First-principles data

RbCu$_2$Cl$_3$ (Cmcm, orthorhombic)
functional: r2SCAN+rVV10
density: 3.75 g cm⁻³
energy relative to the most stable decomposition products: 33 meV atom⁻¹
energy of cohesion: 3.35 eV/atom

NiTa$_3$S$_6$ (P6$_3$22, hexagonal)
functional: r2SCAN+rVV10
maximum local moment m$_{max}$: 1.16 Bohr magnetons
net magnetization: 0.00 T
unsigned degree of spin polarisation at E$_F$: 0.0 %
energetic preference for ferromagnetism over the lowest-lying alternative ordering: -17 meV per magnetic atom